Simulation summary

r2SCAN predicts that the 30° Shockley partial dislocation in indium arsenide (F-43m) (Burgers vector 1/6⟨112⟩, line along ⟨110⟩, glide plane (111), core structure: glide set, with its core atoms paired along the line, dipole array with cores 21 Å apart) (remark: not checked against measurements; the cell has little or no gap, so it may not be converged) has a shortest In-As bond (at the In core) of 2.60 Å, a longest In-As bond (at the In core) of 2.74 Å and a In-In bond length (at the In core) of 2.81 Å.